Simulation summary

According to r²SCAN+rVV10, TaN(10-10) (P-6m2) grown on SrTe(100) (remark: this method failed a lab check: work of separation) has a work of separation of 0.556 J m⁻².
According to r²SCAN+rVV10, Pd4S(110) grown on RbF(100) (remark: this method failed a lab check: work of separation) has a work of separation of 0.595 J m⁻².
At the r²SCAN+rVV10 level, P21212 Pd7Se4(110) on Im-3m Ta(110) shows a work of separation of 4.20 J m⁻², a shortest distance across the interface of 2.50 Å and a work function difference (film minus the substrate) of 0.211 eV.
At the r²SCAN+rVV10 level, a film of Ir(111) on Na2O(110) (remark: this method failed a lab check: a work of adhesion's change between two substrates) shows a work of separation of 1.22 J m⁻², a work of adhesion (capped at twice the metal surface energy) of 1.22 J m⁻² and a Young contact angle θY of 126 °.
According to r²SCAN+rVV10, P63mc GaN(11-20) on P-4m2 Si3Ge(112) [diamond structure (110)] has a work of separation of 2.41 J m⁻², a shortest distance across the interface of 1.78 Å and an interfacial dipole of -0.494 eV.
According to r²SCAN+rVV10, P-4m2 HgCdTe2(100) [zincblende (110)] on P-4m2 AlInP2(112) [zincblende (110)] has a work of separation of 0.596 J m⁻², a shortest distance across the interface of 2.48 Å and an interfacial dipole of -0.0594 eV.
According to r²SCAN+rVV10, In(001) grown on LuRh2(100) has a work of separation of 2.96 J m⁻², a shortest distance across the interface of 2.55 Å and a work function difference (film minus the substrate) of 0.0668 eV.
At the r²SCAN+rVV10 level, Fm-3m PbS(100) on F-43m GaAs(110) shows a work of separation of 0.393 J m⁻², a shortest distance across the interface of 2.39 Å and an interfacial dipole of -0.868 eV.
According to r²SCAN+rVV10, CuAlSe2(101) grown on Ho2O2Se(0001) has a work of separation of 0.695 J m⁻², a shortest distance across the interface of 1.75 Å and an interfacial dipole of 1.25 eV.
At the r²SCAN+rVV10 level, NbPd3(101) grown on Te(10-10) (remark: this method failed a lab check: work of separation) shows a work of separation of 2.90 J m⁻².
According to r²SCAN+rVV10, a film of Cu(001) on PbF2(110) (remark: this method failed a lab check: a work of adhesion's change between two substrates) has a work of separation of 0.580 J m⁻², a work of adhesion (capped at twice the metal surface energy) of 0.579 J m⁻² and a Young contact angle θY of 136 °.
At the r²SCAN+rVV10 level, Fd-3m CoAl2O4(110) on P-4m2 CdZnTe2(100) [zincblende (110)] shows a work of separation of 0.563 J m⁻², a shortest distance across the interface of 1.91 Å and an interfacial dipole of -0.560 eV.
At the r²SCAN+rVV10 level, Ti3Al(0001) grown on CaZn2As2(0001) (remark: this method failed a lab check: work of separation) shows a work of separation of 2.19 J m⁻².
At the r²SCAN+rVV10 level, hexagonal NbN(10-10) grown on Er(10-10) shows a work of separation of 3.44 J m⁻², a shortest distance across the interface of 2.14 Å and a work function difference (film minus the substrate) of 1.99 eV.
According to r²SCAN+rVV10, NiSi(001) grown on SbI3(01-12) (remark: this method failed a lab check: work of separation) has a work of separation of 0.862 J m⁻².
According to r²SCAN+rVV10, rhombohedral InSe(0001) grown on PbS(111) has a work of separation of 0.270 J m⁻², a shortest distance across the interface of 3.52 Å and an interfacial dipole of 0.551 eV.
At the r²SCAN+rVV10 level, LiZnN(110) grown on cubic HfO2(110) shows a work of separation of 3.01 J m⁻², a shortest distance across the interface of 1.84 Å and an interfacial dipole of 0.00137 eV.
According to r²SCAN+rVV10, MoO3(100) grown on tetragonal BaTiO3(210), coincidence cell 2 has a work of separation of 0.539 J m⁻², a shortest distance across the interface of 2.71 Å and an interfacial dipole of 2.10 eV.
At the r²SCAN+rVV10 level, PrN(100) grown on GaAs(100) shows a work of separation of 1.15 J m⁻², a shortest distance across the interface of 1.96 Å and an interfacial dipole of -2.25 eV.
According to r²SCAN+rVV10, CuAl2(110) grown on Nb3Au(111) has a work of separation of 3.93 J m⁻², a shortest distance across the interface of 2.51 Å and a work function difference (film minus the substrate) of 0.513 eV.
According to r²SCAN+rVV10, Pd2Si(0001) grown on GdInO3(11-20) (remark: this method failed a lab check: work of separation) has a work of separation of 1.38 J m⁻².
At the r²SCAN+rVV10 level, cubic CdS(110) grown on cubic CuI(110) shows a work of separation of 0.846 J m⁻², a shortest distance across the interface of 2.22 Å and an interfacial dipole of 0.0954 eV.
At the r²SCAN+rVV10 level, Fd-3m ScNi2(111) on P63/mmc Mg(0001) shows a work of separation of 2.68 J m⁻², a shortest distance across the interface of 2.44 Å and a work function difference (film minus the substrate) of 0.909 eV.
At the r²SCAN+rVV10 level, Ti(10-10) grown on Sb(01-15), coincidence cell 3 shows a work of separation of 2.55 J m⁻², a shortest distance across the interface of 2.61 Å and a work function difference (film minus the substrate) of -0.228 eV.